Simulation summary

| formula | space group | method | result |
|---|---|---|---|
| Zn₃BeTe₄ | No. 215 | r2SCAN+rVV10 | density 5.58 g/cm³; energy above competing phases 12 meV/atom; cohesive energy 2.87 eV/atom |
| CaYAgS₃ | No. 160 | DFT-r2SCAN | density 3.95 g/cm³; cohesive energy 4.82 eV/atom |